Calculated properties

1. B-site Bi substitutional in a freestanding hexagonal BN sheet: HSE06 (remark: depends on the cell's size; not checked against measurements) charge-neutral formation energy, solid Bi and α-B references 5.55 eV
2. O_Se point defect in suspended monolayer GaSe: rev-vdW-DF2 (remark: a lower bound, as the guest's own compounds aren't counted; not checked against measurements) neutral-state formation energy, Ga-rich, relative to O2 gas for O -2.51 eV, neutral-state formation energy, Se-rich, relative to O2 gas for O -1.46 eV
3. substitutional O on the Te site in freestanding 2H-MoTe2 monolayer: r2SCAN+rVV10 (remark: a lower bound, as the guest's own compounds aren't counted; not checked against measurements) neutral-state formation energy, Mo-rich, relative to O2 gas for O -2.18 eV, neutral-state formation energy, Te-rich, relative to O2 gas for O -1.85 eV
4. S-site P in free-standing 1T-HfS2 single layer: HSE06 (remark: a lower bound, as the guest's own compounds aren't counted; not checked against measurements) formation energy in the neutral charge state in the Hf-rich limit, with P referenced to black P 0.46 eV, formation energy in the neutral charge state in the S-rich limit, with P referenced to black P 3.12 eV
5. Cl_S substitutional impurity in unsupported Janus monolayer WSSe with 2H structure: r2SCAN+rVV10 (remark: not checked against measurements) charge-neutral formation energy with respect to Cl2 gas and α-sulfur 1.47 eV
6. S on Se's site in free-standing monolayer 2H-MoSe2: r2SCAN+rVV10 (remark: a lower bound, as the guest's own compounds aren't counted; not checked against measurements) formation enthalpy of the neutral defect, ΔHf(q = 0), Mo-rich, S chemical potential set by α-S -1.39 eV, formation enthalpy of the neutral defect, ΔHf(q = 0), Se-rich, S chemical potential set by α-S -0.36 eV
7. Zr interstitial inside the layer of free-standing monolayer 1T-ZrS2: rev-vdW-DF2 (remark: depends on the cell's size; a carrier spreads over the cell; the same atoms are lower as another defect; not checked against measurements) q = 0 formation energy w.r.t. hcp Zr 0.64 eV, formation energy of the neutral defect under Zr-rich conditions 0.64 eV, formation energy of the neutral defect under S-rich conditions 5.34 eV
8. P on Sb's site in free-standing monolayer antimonene (buckled honeycomb): rev-vdW-DF2 (remark: not checked against measurements) formation energy when neutral (from black P and solid Sb) 0.17 eV, formation energy when neutral (with Sb from the monolayer itself and the rest from the elements) 0.37 eV